{"compound": "NaMn2Cr3S8", "space_group": "R3m", "method": "DFT-r2SCAN", "n(Mn 3d) per atom summed over filled states": 5.2, "occupied Mn 3d band centre relative to the VBM [eV]": -3.17, "n(Cr 3d) per atom summed over filled states": 4.7, "occupied Cr 3d band centre relative to the VBM [eV]": -2.17, "n(S 3p) per atom summed over filled states": 4.8, "occupied S 3p band centre relative to the VBM [eV]": -3.03}
{"compound": "In₄Mg₃Sn₂", "space_group": "C2/c, #15", "method": "DFT-r2SCAN", "n(Sn 5p) per atom summed over filled states": 2.9, "occupied Sn 5p band center relative to the Fermi level [eV]": -3.00}
{"compound": "Ga₂ScZn₄", "space_group": "Cmmm, #65", "method": "DFT-r2SCAN", "n(Sc 3d) per atom summed over filled states": 2.0, "occupied Sc 3d band center relative to the Fermi level [eV]": -1.90, "n(Zn 3d) per atom summed over filled states": 10, "occupied Zn 3d band center relative to the Fermi level [eV]": -8.02, "n(Ga 4s) per atom summed over filled states": 1.3, "occupied Ga 4s band center relative to the Fermi level [eV]": -7.39}
{"compound": "VCoRhGa", "space_group": "F-43m", "method": "DFT-r2SCAN", "n(V 3d) per atom summed over filled states": 3.8, "occupied V 3d band center relative to the Fermi level [eV]": -2.32, "n(Co 3d) per atom summed over filled states": 7.8, "occupied Co 3d band center relative to the Fermi level [eV]": -2.30, "n(Rh 4d) per atom summed over filled states": 8.3, "occupied Rh 4d band center relative to the Fermi level [eV]": -3.49}
{"compound": "CaSiTeO6", "space_group": "P-31c", "method": "DFT-r2SCAN", "n(O 2p) per atom summed over filled states": 5.1, "occupied O 2p band centre relative to the VBM [eV]": -2.19}
{"compound": "Nb₃O₂₄P₆Zr", "space_group": "R3, #146", "method": "DFT-r2SCAN", "n(O 2p) per atom summed over filled states": 4.9, "occupied O 2p band centre relative to the VBM [eV]": -6.24}
{"compound": "YIr3", "space_group": "R-3m", "method": "DFT-r2SCAN", "n(Y 4d) per atom summed over filled states": 2.1, "occupied Y 4d band center relative to the Fermi level [eV]": -2.84, "n(Ir 5d) per atom summed over filled states": 7.9, "occupied Ir 5d band center relative to the Fermi level [eV]": -3.16}
{"compound": "Hf₄Ni₂S", "space_group": "C2/m, #12", "method": "DFT-r2SCAN", "n(Hf 5d) per atom summed over filled states": 3.1, "occupied Hf 5d band center relative to the Fermi level [eV]": -2.35, "n(Ni 3d) per atom summed over filled states": 8.8, "occupied Ni 3d band center relative to the Fermi level [eV]": -2.47, "n(S 3p) per atom summed over filled states": 4.4, "occupied S 3p band center relative to the Fermi level [eV]": -6.17}